DFT results

* PdRb2OSe [Imm2, no. 44], +1.8% shear strain between [010] and [001]: DFT (r2SCAN) computed smallest direct gap 1.680 eV
* GaNbZrC [P6_3mc, no. 186]: DFT (PBEsol) density of states within about 0.2 eV of the Fermi level 0.295 states/eV per atom
* Ti2Ta3 [R-3m]: DFT (r2SCAN) volume 17.6 Å³/atom
* AgPtCaSr [C2, no. 5]: optPBE-vdW computed band gap 0.00 eV
* SrPt2Ga3 [P6/mmm]: SevenNet-l3i5 (machine-learned potential) energy of formation -0.70 eV/atom
* B3NP2 [Imm2], +1.5% uniaxial strain along [010]: GFN1-xTB (tight binding) computed smallest direct gap 2.380 eV
* Bi2PbSrLi2 [P-3m1, no. 164]: SevenNet-l3i5 (machine-learned potential) volume 28.5 Å³/atom
* AlAu2Cd [P4/mmm, no. 123]: HISS+SOC volume 17.5 Å³/atom